Simulation summary

PET-OMat-S (machine-learned potential) run on tetragonal Ir4Ni (I4/m, #87), (100) facet, 11.9 Å thick finished: surface energy per unit area = 3.1 J m⁻²
r2SCAN run on monoclinic Hf2Zr2N3 (C2/m, #12), (001) facet, 10.8 Å thick finished: surface energy per unit area = 2.0 J m⁻²
r2SCAN run on tetragonal Y5RuCu4 (P4/mmm, #123), (110) facet, 9.6 Å thick finished: surface energy per unit area = 1.2 J m⁻²
optB86b-vdW run on PdAu3 (P63/mmc), (10-10) surface, 9.8 Å film (remark: doubtful: it includes the strain energy of another functional's geometry) finished: surface energy per unit area = 1.3 J m⁻²
LDA run on cubic Ti2MoAu (Fm-3m, #225), (110) facet, 11.1 Å thick (remark: doubtful: it includes the strain energy of another functional's geometry) finished: surface energy per unit area = 2.3 J m⁻²
r2SCAN+rVV10 run on hexagonal Pd3In (P63/mmc, #194), (0001) facet, 15.9 Å thick finished: surface energy per unit area = 1.6 J m⁻²
LDA run on trigonal YGa3Al2 (P-3m1, #164), (10-10) facet, 11.7 Å thick (remark: doubtful: it includes the strain energy of another functional's geometry) finished: surface energy per unit area = 1.2 J m⁻²
MACE-MPA-0 (machine-learned potential) run on hexagonal vanadium(II) sulfide (P-6m2, #187), (11-20) facet, 6.2 Å thick finished: surface energy per unit area = 1.0 J m⁻²
PBEsol+D3(BJ) run on orthorhombic CdHg2S2Se (Cmc21, #36), (010) facet, 3.6 Å thick (remark: doubtful: it includes the strain energy of another functional's geometry) finished: surface energy per unit area = 0.5 J m⁻²
TM run on trigonal InGaTe (P3m1, #156), (11-20) facet, 6.2 Å thick (remark: doubtful: it includes the strain energy of another functional's geometry) finished: surface energy per unit area = 0.4 J m⁻²
PBEsol+SOC run on monoclinic CoVO4 (C2/m, #12), (001) facet, 5.9 Å thick (remark: doubtful: it includes the strain energy of another functional's geometry) finished: surface energy per unit area = 0.8 J m⁻²
HSE06 run on hexagonal ScZrSnC (P63mc, #186), (10-10) facet, 11.6 Å thick (remark: doubtful: it includes the strain energy of another functional's geometry) finished: surface energy per unit area = 2.1 J m⁻²